Simulation summary

gaseous AsPhCl2, name: dichloro(phenyl)arsine; binary-encounter-Bethe (BEB) theory on G0W0 levels//ωB97X-D3(BJ) (remark: not checked against measurements); electron energy at the peak of the ionization cross section: 68 eV
the reaction Sc(acac)3* → Sc(acac)2* + acac* on Al/Sc-terminated Al3Sc(111) precovered with 15.3 Al per nm², 2.03 nm² cell, acac: acetylacetonate; RPBE//rev-vdW-DF2 (remark: the barrier may be far too high, as the path may not begin at the reactant's lowest pose; the surface itself rearranges; DFT didn't follow the whole path; it binds differently on the clean surface); energy of the transition state less that on the clean surface, both relative to the gas: 0.40 eV
monolayer graphene in vacuum, one impact of a neutral 5 eV F atom, incident along the normal, aimed at a point 0.1 Å from the highest C atom, on a line that passes 0.10 Å from C at the top and 1.36 Å from C at the top, slab at 0 K, at the moment of the greatest force on the projectile; PBEsol on r2SCAN geometries (remark: not checked against measurements; one trajectory, not a mean); potential energy (relative to the slab at rest and the projectile far away): 2.51 eV
the aqueous cleavage of the Si-N bond of SiF3-NHSiH3 (a cluster model of silicon nitride) by HF2⁻, 4 further explicit waters, etchant at 1 mol/L, associative path; ωB97M-V/SMD//B3LYP-D4 (remark: this method missed its lab check); electronic energy of the third intermediate relative to the separated reactants (adduct): -131.8 kJ/mol; electronic energy of the fourth transition state relative to the separated reactants (Si-N breaks and H transfer): -84.5 kJ/mol; electronic energy of the product complex relative to the separated reactants: -151.9 kJ/mol